Calculated properties

Within HSE03, Hf₂S₂Se₄Ti [P1̄] (remark: doubtful: it includes the strain energy of another functional's geometry) is found to have a ΔE_mix vs. R3̄ Hf₂TiSe₆ and R3̄ Hf₂TiS₆ of 0.139 meV atom⁻¹.